Calculated properties

formula & symmetry & theory & result \\
\hline
Sc$_8$ZnCuSe$_2$S$_4$ & #12 & r²SCAN & average distance from Cu to its 6 nearest neighbors 2.654 angstrom; average distance from Zn to its 6 nearest neighbors 2.681 angstrom \\
Ac$_4$Cu$_3$AgO$_4$SeS$_3$ & #8 & HSE06 & average distance from Cu to its 6 nearest neighbors 2.597 angstrom; average distance from Ag to its 6 nearest neighbors 2.690 angstrom \\
Ac4CuAg3O4SeS3 & Cm & HSE06 & average distance from Cu to its 6 nearest neighbors 2.669 angstrom; average distance from Ag to its 6 nearest neighbors 2.752 angstrom \\
ScPdCu2Ni2 & Imm2 & r²SCAN & average distance from Cu to its 6 nearest neighbors 2.397 angstrom \\